r²SCAN predicts that Ir2NiCuAl4 (space group Cmmm) has a N(E) within ~0.2 eV of E_F of 0.277 states/eV per atom.
r²SCAN predicts that Hf2V2Si3Ge (space group Pm) (+2.4% isotropic strain within the (001) plane) has a N(E) within ~0.2 eV of E_F of 0.543 states/eV per atom and a half-trace of the in-plane stress tensor (compression negative) of 5.795 GPa.